Simulation summary

1. HfO<sub>2</sub>, PKA on the O sublattice, monoclinic baddeleyite structure, axes a < b < c, β = 99°, bonded to 4 Hf, 192-atom cell at 0 K, kicked about 3° off [100], 61° from pointing at a bonded neighbour, on a line that passes 1.1 Å from the O atom 2.8 Å ahead, one trajectory after a recoil of 42.8 eV: r2SCAN molecular dynamics ΔE<sub>pot</sub> at 314.52 fs (relative to the pristine crystal) 19.35 eV, ΔE<sub>pot</sub> at 468.27 fs (relative to the pristine crystal) 14.96 eV